Within hybrid DFT (HSE06), MgGaAl in Imma is found to have a DOS near E_F (about ±0.2 eV) of 0.326 states/eV per atom.

AgCuPS4 in I-4 was studied in DFT-PBEsol, where its DOS near E_F (about ±0.2 eV) equals 0.661 states/eV per atom, its Hill shear modulus equals 12.46 GPa, its E_VRH equals 34.10 GPa, its elastic tensor component C11 equals 57.07 GPa, its elastic tensor component C12 equals 34.53 GPa and its elastic tensor component C13 equals 38.25 GPa.